* In-Ga-Zn oxide (amorphous, 2:1:1 metal atomic ratio), O atom (bonded to 2 In and 1 Ga at 1.89 to 2.12 Å), defect-free, quenched sample 8: r2SCAN with semicore states (remark: such values missed their lab check; a learned potential made the glass) C_Q (e²qQ/h) of ¹⁷O 4.87 MHz
* amorphous In-Zn-O with In:Zn = 2:1, O atom (bonded to 2 In and 1 Zn; 3.71 Å from the defect) at an O vacancy (charge 0; the missing O was bonded to 1 In and 3 Zn; nearest metals Zn at 1.9 Å, In at 2.2 Å, Zn at 2.3 Å, Zn at 2.3 Å and In at 3.3 Å): HSE06 on r2SCAN geometries (remark: such values missed their lab check; a learned potential made the glass; includes a lasting rearrangement of the glass) C_Q (e²qQ/h) of ¹⁷O 4.66 MHz
* amorphous Ga-Zn oxide (Ga:Zn = 1:2), O atom (bonded to 1 Ga and 3 Zn; 3.01 Å from the defect) at an O vacancy (charge 0; the missing O was bonded to 1 Ga and 2 Zn; nearest metals Ga at 1.5 Å, Zn at 1.5 Å, Zn at 2.1 Å, Ga at 3.2 Å and Zn at 3.4 Å): HSE06 on r2SCAN geometries (remark: such values missed their lab check; a learned potential made the glass) C_Q (e²qQ/h) of ¹⁷O 2.10 MHz
* In-Ga-Zn oxide (amorphous, 4:1:1 metal atomic ratio), O atom (bonded to 4 In; to 3 In without the defect; 3.51 Å from the defect) at an O vacancy (charge 0; the missing O was bonded to 3 In; nearest metals In at 1.5 Å, In at 2.3 Å, In at 2.8 Å, In at 3.8 Å and In at 3.9 Å): LAK on r2SCAN geometries (remark: such values missed their lab check; a learned potential made the glass; includes a lasting rearrangement of the glass) C_Q (e²qQ/h) of ¹⁷O 2.88 MHz
* amorphous Ga-Zn-O with Ga:Zn = 5:1, O atom (bonded to 2 Ga and 1 Zn; 3.33 Å from the defect) at an O vacancy (charge +2; the missing O was bonded to 2 Ga and 1 Zn; nearest metals Zn at 2.2 Å, Ga at 2.4 Å, Ga at 2.9 Å, Zn at 3.3 Å and Ga at 3.3 Å): LAK on r2SCAN geometries (remark: such values missed their lab check; a learned potential made the glass; includes a lasting rearrangement of the glass) C_Q (e²qQ/h) of ¹⁷O 4.66 MHz
* amorphous In-Ga-O with In:Ga = 1:1, O atom (bonded to 2 In and 2 Ga; 3.80 Å from the defect) at interstitial H (charge +1; as a hydroxyl; nearest metals Ga at 2.5 Å, In at 2.7 Å, In at 2.7 Å, Ga at 2.8 Å and In at 3.1 Å): r2SCAN meta-GGA (remark: such values missed their lab check; a learned potential made the glass) C_Q (e²qQ/h) of ¹⁷O -2.84 MHz, η_Q 0.49
* amorphous In-Ga-O with In:Ga = 1:2, O atom (bonded to 1 In and 2 Ga at 1.84 to 2.30 Å), defect-free, quenched sample 6: LAK on r2SCAN geometries (remark: such values missed their lab check; a learned potential made the glass) C_Q (e²qQ/h) of ¹⁷O 4.25 MHz
* non-crystalline InGaZnO4 formed by cooling at 3 kelvin per picosecond, O atom (bonded to 3 In and 1 Ga; 3.03 Å from the defect) at an O vacancy holding one H (charge -1; as H on metal; the missing O was bonded to 1 In, 1 Ga and 1 Zn; nearest metals Ga at 1.6 Å, In at 1.9 Å, Zn at 1.9 Å, Ga at 3.2 Å and In at 3.5 Å): r2SCAN meta-GGA (remark: such values missed their lab check; a learned potential made the glass; metals trap two of the electrons, and in HSE06 such forms are almost never as stable as charge +1; includes a lasting rearrangement of the glass) C_Q (e²qQ/h) of ¹⁷O 3.40 MHz, η_Q 0.80
* amorphous In-Zn-O with In:Zn = 1:5, O atom (bonded to 4 Zn; 2.86 Å from the defect) at an O vacancy (charge 0; the missing O was bonded to 2 In and 2 Zn; nearest metals Zn at 1.7 Å, In at 1.9 Å, In at 2.3 Å, Zn at 2.3 Å and Zn at 2.9 Å): LAK on r2SCAN geometries (remark: such values missed their lab check; a learned potential made the glass; it may ionize in a larger cell; the sign means little, as η is near 1) C_Q (e²qQ/h) of ¹⁷O 1.98 MHz
* Ga2O3 (amorphous), O atom (bonded to 3 Ga; 3.32 Å from the defect) at an O vacancy with one H 3.0 Å away (charge -1; as H on metal; the missing O was bonded to 3 Ga; the metals nearest to the vacant site are Ga at 1.5 Å, Ga at 1.8 Å, Ga at 2.3 Å, Ga at 3.2 Å and Ga at 3.5 Å): r2SCAN meta-GGA (remark: such values missed their lab check; a learned potential made the glass; metals trap two of the electrons) C_Q (e²qQ/h) of ¹⁷O 5.35 MHz, η_Q 0.05
* In-Ga-Zn oxide (amorphous, 1:4:1 metal atomic ratio), O atom (bonded to 3 Ga; 3.91 Å from the defect) at an O vacancy (charge +2; the missing O was bonded to 1 In and 2 Ga; nearest metals In at 1.8 Å, Ga at 2.2 Å, Ga at 2.5 Å, In at 3.2 Å and Ga at 3.5 Å): HSE06 on r2SCAN geometries (remark: such values missed their lab check; a learned potential made the glass; includes a lasting rearrangement of the glass) C_Q (e²qQ/h) of ¹⁷O 4.96 MHz
* In-Ga-Zn oxide (amorphous, 2:3:1 metal atomic ratio), O atom (bonded to 1 In, 1 Ga and 1 Zn at 1.83 to 2.10 Å), defect-free, quenched sample 5: r2SCAN with semicore states (remark: such values missed their lab check; a learned potential made the glass) C_Q (e²qQ/h) of ¹⁷O 4.68 MHz
* In-Ga-Zn oxide (amorphous, 3:2:1 metal atomic ratio), O atom (bonded to 2 In and 1 Ga at 1.82 to 2.10 Å), defect-free, quenched sample 7: LAK on r2SCAN geometries (remark: such values missed their lab check; a learned potential made the glass) C_Q (e²qQ/h) of ¹⁷O 4.68 MHz
* amorphous In-Ga-O with In:Ga = 3:1, O atom (bonded to 4 In; 3.17 Å from the defect) at interstitial H (charge +1; as a hydroxyl; nearest metals In at 2.7 Å, In at 2.7 Å, In at 2.8 Å, Ga at 3.1 Å and In at 3.5 Å): HSE06 on r2SCAN geometries (remark: such values missed their lab check; a learned potential made the glass; the sign means little, as η is near 1) C_Q (e²qQ/h) of ¹⁷O 3.20 MHz
* In-Ga-Zn oxide (amorphous, 3:1:1 metal atomic ratio), O atom (neighbours In at 2.20 Å (which has 6 O), In at 2.22 Å (6 O), In at 2.23 Å (5 O), In at 2.28 Å (5 O); 2.51 Å from the defect) at interstitial H (charge -1; as H on metal; nearest metals In at 1.9 Å, In at 1.9 Å, Ga at 3.2 Å, Ga at 3.3 Å and Ga at 3.3 Å): r2SCAN meta-GGA (remark: such values missed their lab check; a learned potential made the glass; usually not the lowest form at this charge) C_Q (e²qQ/h) of ¹⁷O 2.08 MHz, η_Q 0.61
* In-Ga-Zn oxide (amorphous, 10:1:1 metal atomic ratio), O atom (bonded to 4 In; 3.54 Å from the defect) at interstitial H (charge +1; as a hydroxyl; nearest metals Zn at 2.5 Å, In at 2.8 Å, In at 2.9 Å, In at 3.0 Å and In at 3.0 Å): r2SCAN meta-GGA (remark: such values missed their lab check; a learned potential made the glass; the structure isn't a minimum in HSE06; includes a lasting rearrangement of the glass) C_Q (e²qQ/h) of ¹⁷O 0.59 MHz, η_Q 0.29